DFT results

| crystal | case | functional | remark | principal ¹³C hyperfine value (smallest in size) [MHz] | principal ¹³C hyperfine value (middle in size) [MHz] | principal ¹³C hyperfine value (largest in size) [MHz] | core-polarization part of the isotropic ¹³C hyperfine coupling [MHz] |
|---|---|---|---|---|---|---|---|
| 4H-silicon carbide | (Be_Si–Ga_Si) defect complex, 4H polytype, charge 0, spin 1/2, on the hexagonal site of Si and the hexagonal site of Si, about C1 symmetry, nucleus: C with 4 Si at 1.87 to 1.91 Å, 3.06 Å from the atom with the most spin | HSE06 hybrid DFT | not fully relaxed; probably depends on the cell's size | 0.98 | 1.08 | 21.8 | -7.96 |